{"compound": "chalcopyrite copper gallium diselenide(1 0 2) surface", "space_group": "I-42d", "system": "CuGaSe₂-terminated, with CuGaSe₂ beneath", "method": "DFT (r2SCAN)", "Δz of surface Cu (positive away from the slab center) [angstrom]": -0.51}
{"compound": "copper germanate(10-11) surface", "space_group": "R-3", "system": "Cu-terminated, with 2 O beneath", "method": "DFT (r2SCAN)", "Δz of surface Cu (positive away from the slab center) [angstrom]": -0.69}